Relaxed structures from a DFT study of these cases:
- H2 adsorbed on a full inhibitor layer of aniline (bound by aniline + OH* → C6H6N* + H2O; 2.7 per nm²) on amorphous MoO3 with 4.1 OH per nm² (a model of molybdenum's native oxide)
- the reaction C6H6N* + H2 → aniline + H* at a full inhibitor layer of aniline (bound by aniline + OH* → C6H6N* + H2O; 2.7 per nm²) on amorphous MoO3 with 4.1 OH per nm² (a model of molybdenum's native oxide)

They can include metastable forms and reference structures, such as a clean host or a free molecule. Learned potentials proposed many of the starting structures, and made any amorphous part.

A slab (C24H28Mo24N4O71), relaxed in r2SCAN+rVV10 with the first 43 atoms held:
151
Lattice="13 0 0 -6.5 11.2583 0 0 0 32.5" pbc="T T F"
O -2.151 4.494 6
O -0.95 9.185 7.229
O 8.567 1.091 7.396
Mo -2.117 4.834 7.626
O -1.539 6.527 7.747
O 6.435 5.624 7.984
O 9.152 5.327 8.115
O -0.499 4.087 8.322
O 10.257 3.019 8.43
O 5.813 8.746 8.506
O 2.169 2.164 8.592
O 3.189 4.625 8.637
Mo -1.074 8.255 8.609
O 0.763 7.199 8.722
Mo 8.963 1.84 8.828
O 2.924 8.847 8.979
O 7.749 3.328 9.081
Mo 7.602 5.463 9.164
O -2.623 8.65 9.317
O 4.824 2.537 9.488
Mo 2.947 3.269 9.6
O 0.022 9.267 9.84
O 9.829 0.616 9.915
O -0.38 1.605 9.937
O 7.693 7.056 9.885
Mo 1.635 8.255 9.87
Mo -0.291 3.282 9.985
O -5.095 9.765 10.029
O 7.378 1.193 10.089
Mo 6.277 8.704 10.109
O -2.503 11.09 10.23
Mo 6.331 2.698 10.397
O 1.331 3.843 10.587
O 6.424 4.612 10.554
O -1.199 6.78 10.633
O 5.244 7.024 10.683
O 5.21 9.742 10.908
Mo -3.538 9.984 10.949
O 9.081 5.018 10.977
O -1.529 3.874 11.064
O 2.178 7.141 11.236
O 3.85 4.557 11.278
O 2.118 9.838 11.312
O 2.981 2.052 11.433
Mo 9.033 0.248 11.62
O 9.088 2.44 11.686
Mo 4.899 5.77 11.9
O -2.712 8.586 11.981
O 5.999 2.471 12.064
Mo 9.67 4.033 12.277
Mo -1.511 7.221 12.255
O -4.12 10.887 12.341
O 7.121 8.286 12.43
O 10.304 0.183 12.702
O 0.136 7.756 12.758
O 7.549 0.521 12.864
O -2.135 5.719 12.941
Mo 2.715 1.678 13.112
O 0.811 1.907 13.108
O 6.129 5.152 13.092
O 3.918 6.686 13.089
Mo 1.984 7.195 13.248
O 4.556 0.774 13.358
O 11.101 3.057 13.475
O 8.588 4.35 13.61
Mo 6.204 1.159 13.89
O 3.256 3.08 13.867
O 1.509 5.827 14.12
Mo 7.143 8.35 14.163
Mo -0.579 2.209 14.303
O 2.248 8.478 14.315
O -1.883 7.9 14.428
O 6.495 2.793 14.635
O -4.416 9.139 14.793
O 5.725 9.188 14.795
O 2.428 0.683 14.947
Mo 6.742 4.702 14.923
O 7.295 6.672 14.877
O 11.916 0.674 14.99
O 6.313 0.123 15.249
H 9.7 0.381 15.449
O 0.074 3.174 15.539
O 5.295 4.967 15.71
H 8.76 6.511 15.801
H -1.412 10.636 15.779
Mo -2.319 8.177 16.064
O -2.234 10.143 16.089
N 3.256 10.862 16.105
O 10.156 2.99 16.196
O 7.921 4.538 16.248
O -3.372 6.46 16.273
Mo -4.161 10.934 16.414
Mo 5.105 10.371 16.481
H -0.646 4.532 16.553
O -5.91 10.686 16.638
H 8.337 1.706 16.728
Mo 9.905 4.474 17.022
O -0.962 7.825 16.973
C 2.208 10.866 17.022
H -4.823 8.422 17.115
H 1.37 5.137 17.182
C 8.075 0.828 17.305
N -1.224 4.884 17.326
N -3.959 8.906 17.346
H 2.316 8.769 17.481
O 5.036 8.997 17.456
H 10.949 1.307 17.647
O 2.811 0.653 17.694
C 1.854 9.716 17.733
N 11.498 0.486 17.898
C 0.957 5.476 18.126
C 7.154 0.91 18.335
C -0.433 5.424 18.326
H 5.568 6.308 18.33
H 5.893 5.652 18.461
H 6.694 1.863 18.567
O 9.398 4.236 18.616
C -3.707 8.685 18.731
C 0.907 9.802 18.739
H 7.747 7.2 18.905
H -2.114 10.116 18.857
C 12.323 0.725 18.977
H 2.853 5.983 18.967
H -1.168 2.82 19.05
C 1.782 5.95 19.13
C 0.328 11.03 19.062
H 6.48 9.942 19.196
H 0.619 8.905 19.275
C -4.467 7.74 19.422
C -2.694 9.377 19.394
C -0.581 2.027 19.498
C -0.979 5.878 19.533
C 6.568 10.953 19.572
H -2.052 5.868 19.681
H -0.381 11.101 19.877
C 1.242 6.379 20.34
C -0.137 6.342 20.532
C 0.269 2.296 20.555
C -5.599 11.231 20.641
C -2.446 9.116 20.731
C -4.218 7.494 20.766
H 0.35 3.312 20.925
C 1.019 1.272 21.129
H 1.891 6.755 21.123
H -5.027 10.427 21.088
H -1.655 9.654 21.241
H 8.183 6.759 21.291
C -3.206 8.18 21.427
H -0.565 6.689 21.464
H 1.691 1.484 21.951
H -3.012 7.988 22.475

A slab (C24H28Mo24N4O71), relaxed in r2SCAN+rVV10 with the first 43 atoms held:
151
Lattice="13 0 0 -6.5 11.2583 0 0 0 32.5" pbc="T T F"
O -2.151 4.494 6
O -0.95 9.185 7.229
O 8.567 1.091 7.396
Mo -2.117 4.834 7.626
O -1.539 6.527 7.747
O 6.435 5.624 7.984
O 9.152 5.327 8.115
O -0.499 4.087 8.322
O 10.257 3.019 8.43
O 5.813 8.746 8.506
O 2.169 2.164 8.592
O 3.189 4.625 8.637
Mo -1.074 8.255 8.609
O 0.763 7.199 8.722
Mo 8.963 1.84 8.828
O 2.924 8.847 8.979
O 7.749 3.328 9.081
Mo 7.602 5.463 9.164
O -2.623 8.65 9.317
O 4.824 2.537 9.488
Mo 2.947 3.269 9.6
O 0.022 9.267 9.84
O 9.829 0.616 9.915
O -0.38 1.605 9.937
O 7.693 7.056 9.885
Mo 1.635 8.255 9.87
Mo -0.291 3.282 9.985
O -5.095 9.765 10.029
O 7.378 1.193 10.089
Mo 6.277 8.704 10.109
O -2.503 11.09 10.23
Mo 6.331 2.698 10.397
O 1.331 3.843 10.587
O 6.424 4.612 10.554
O -1.199 6.78 10.633
O 5.244 7.024 10.683
O 5.21 9.742 10.908
Mo -3.538 9.984 10.949
O 9.081 5.018 10.977
O -1.529 3.874 11.064
O 2.178 7.141 11.236
O 3.85 4.557 11.278
O 2.118 9.838 11.312
O 2.982 2.052 11.433
Mo 9.035 0.247 11.621
O 9.093 2.439 11.683
Mo 4.9 5.769 11.9
O -2.712 8.586 11.981
O 6.001 2.472 12.064
Mo 9.672 4.033 12.276
Mo -1.51 7.222 12.255
O -4.12 10.887 12.341
O 7.112 8.281 12.426
O 10.308 0.181 12.701
O 0.138 7.758 12.756
O 7.553 0.525 12.868
O -2.133 5.719 12.941
Mo 2.718 1.677 13.112
O 0.814 1.902 13.11
O 6.123 5.149 13.1
O 3.918 6.687 13.087
Mo 1.985 7.198 13.248
O 4.558 0.772 13.353
O 11.106 3.058 13.476
O 8.589 4.346 13.607
Mo 6.204 1.16 13.891
O 3.258 3.079 13.868
O 1.509 5.83 14.121
Mo 7.142 8.346 14.159
Mo -0.577 2.205 14.304
O 2.25 8.482 14.313
O -1.876 7.898 14.426
O 6.485 2.794 14.639
O -4.419 9.146 14.773
O 5.724 9.18 14.801
Mo 6.748 4.702 14.928
O 7.31 6.669 14.876
O 2.439 0.684 14.953
O 11.915 0.668 14.984
O 6.309 0.121 15.248
H 9.701 0.397 15.468
O 0.08 3.165 15.542
O 5.315 4.98 15.738
H 8.779 6.491 15.787
H -1.412 10.624 15.785
Mo -2.311 8.163 16.064
O -2.231 10.129 16.096
N 3.255 10.871 16.116
O 10.172 2.969 16.197
O 7.94 4.525 16.239
O -3.354 6.439 16.261
Mo -4.157 10.925 16.412
Mo 5.105 10.375 16.483
H -0.631 4.524 16.559
O -5.907 10.681 16.631
H 8.327 1.706 16.752
Mo 9.918 4.455 17.019
O -0.954 7.809 16.973
C 2.201 10.865 17.028
H -4.834 8.403 17.062
H 1.379 5.139 17.201
C 8.058 0.82 17.314
N -1.214 4.871 17.331
N -3.973 8.878 17.32
H 2.316 8.764 17.47
O 5.031 9.005 17.46
H 10.971 1.32 17.645
O 2.816 0.629 17.703
C 1.843 9.706 17.722
N 11.518 0.497 17.893
C 0.96 5.475 18.144
C 7.115 0.885 18.325
C -0.431 5.414 18.336
H 6.646 1.833 18.558
O 9.408 4.217 18.611
C -3.754 8.632 18.707
C 0.875 9.776 18.711
H 7.669 7.17 18.833
H -2.144 10.035 18.878
C 12.343 0.729 18.972
H 2.848 5.994 18.994
C 0.28 10.995 19.032
H -1.141 2.825 19.052
C 1.777 5.952 19.152
H 0.585 8.872 19.233
H 6.487 9.942 19.191
C 8.457 7.689 19.37
C -2.743 9.298 19.396
C -0.559 2.028 19.5
C -0.986 5.863 19.541
C 6.577 10.951 19.57
H -2.06 5.847 19.682
H -0.446 11.055 19.833
H 9.353 0.254 20.347
C 1.228 6.377 20.36
C -0.151 6.33 20.544
C 0.279 2.288 20.569
C -5.601 11.22 20.65
H 9.958 0.467 20.723
C 8.681 7.42 20.714
C -2.521 9.015 20.734
H 0.359 3.301 20.945
C 1.017 1.258 21.146
H 1.87 6.756 21.146
H -5.039 10.411 21.101
H 8.064 6.687 21.219
H -1.73 9.534 21.263
C -3.307 8.08 21.401
H -0.587 6.674 21.475
H 1.678 1.463 21.979
H -3.133 7.869 22.449

A slab (C24H26Mo24N4O71), relaxed in r2SCAN+rVV10 with the first 43 atoms held:
149
Lattice="13 0 0 -6.5 11.2583 0 0 0 32.5" pbc="T T F"
O -2.151 4.494 6
O -0.95 9.185 7.229
O 8.567 1.091 7.396
Mo -2.117 4.834 7.626
O -1.539 6.527 7.747
O 6.435 5.624 7.984
O 9.152 5.327 8.115
O -0.499 4.087 8.322
O 10.257 3.019 8.43
O 5.813 8.746 8.506
O 2.169 2.164 8.592
O 3.189 4.625 8.637
Mo -1.074 8.255 8.609
O 0.763 7.199 8.722
Mo 8.963 1.84 8.828
O 2.924 8.847 8.979
O 7.749 3.328 9.081
Mo 7.602 5.463 9.164
O -2.623 8.65 9.317
O 4.824 2.537 9.488
Mo 2.947 3.269 9.6
O 0.022 9.267 9.84
O 9.829 0.616 9.915
O -0.38 1.605 9.937
O 7.693 7.056 9.885
Mo 1.635 8.255 9.87
Mo -0.291 3.282 9.985
O -5.095 9.765 10.029
O 7.378 1.193 10.089
Mo 6.277 8.704 10.109
O -2.503 11.09 10.23
Mo 6.331 2.698 10.397
O 1.331 3.843 10.587
O 6.424 4.612 10.554
O -1.199 6.78 10.633
O 5.244 7.024 10.683
O 5.21 9.742 10.908
Mo -3.538 9.984 10.949
O 9.081 5.018 10.977
O -1.529 3.874 11.064
O 2.178 7.141 11.236
O 3.85 4.557 11.278
O 2.118 9.838 11.312
O 2.968 2.04 11.42
Mo 9.024 0.251 11.616
O 9.09 2.447 11.687
Mo 4.899 5.766 11.892
O -2.705 8.591 11.991
O 6.012 2.489 12.066
Mo 9.671 4.038 12.283
Mo -1.51 7.227 12.257
O -4.112 10.876 12.345
O 7.173 8.293 12.384
O 10.313 0.196 12.679
O 0.141 7.753 12.757
O 7.551 0.53 12.869
O -2.141 5.734 12.953
Mo 2.671 1.684 13.102
O 0.756 1.79 13.076
O 6.118 5.133 13.099
O 3.904 6.653 13.09
Mo 1.942 7.058 13.229
O 4.565 0.829 13.356
O 11.06 3.076 13.55
O 8.581 4.362 13.607
O 3.154 3.117 13.835
Mo 6.207 1.185 13.897
O 1.419 5.585 13.873
Mo 7.179 8.364 14.121
Mo -0.645 2.085 14.278
O -1.843 7.933 14.488
O 2.151 8.176 14.48
O 6.491 2.827 14.637
O 5.766 9.208 14.72
O 7.274 6.679 14.838
O -4.388 9.13 14.798
O 2.485 0.7 14.908
Mo 6.737 4.731 14.907
O 11.732 0.598 15.007
O 6.324 0.164 15.267
O 0.073 2.949 15.52
H 2.938 11.184 15.493
O 5.313 4.989 15.736
H 8.689 6.593 15.779
H -1.429 10.664 15.818
H -1.157 5.526 15.967
Mo -2.398 8.22 16.097
N 3.225 10.43 16.113
O 7.96 4.545 16.237
O -2.247 10.195 16.153
H 1.023 5.974 16.292
O -3.462 6.548 16.278
Mo -4.154 11.039 16.432
Mo 5.136 10.332 16.488
O -5.915 10.884 16.594
O 9.936 2.741 16.775
N -1.365 5.003 16.813
Mo 9.769 4.436 17.059
C 1.001 5.309 17.147
O -1.134 7.793 17.103
H -4.911 8.564 17.132
C 2.273 10.095 17.08
H 7.995 0.842 17.192
H 2.864 8.037 17.191
O 5.401 8.943 17.409
N -4.042 9.036 17.371
H 3.112 5.378 17.455
C -0.222 4.747 17.551
C 2.238 8.808 17.623
C 1.45 11.1 17.608
O 2.808 0.814 17.671
H 10.599 1.03 17.763
C 2.169 4.971 17.803
N 11.272 0.291 17.98
C -0.247 3.888 18.656
O 9.538 4.53 18.724
C 1.403 8.533 18.69
C 0.623 10.813 18.685
H 7.779 7.187 18.84
C -3.818 8.817 18.766
C 2.143 4.093 18.886
H -1.184 3.458 18.981
H 6.811 10.17 19.043
H -2.383 10.398 19.001
H 6.5 0.34 19.099
H 1.362 7.528 19.089
C 0.602 9.536 19.231
C 11.762 0.394 19.26
C 0.929 3.563 19.311
H 3.064 3.813 19.382
C 8.488 7.785 19.403
C -2.913 9.591 19.49
C 6.332 10.866 19.715
H 10.309 1.89 19.806
H 0.894 2.872 20.146
H -0.048 9.308 20.065
C 11.148 1.295 20.152
C -4.293 7.524 20.748
C -2.707 9.325 20.836
C -6.224 10.988 21.02
H 8.169 6.716 21.226
H -2.012 9.94 21.397
H -5.392 10.377 21.351
C 11.604 1.409 21.451
C -3.388 8.292 21.471
C -0.327 0.63 21.893
H 11.124 2.109 22.125
H -3.218 8.091 22.521
H 0.031 0.726 22.91
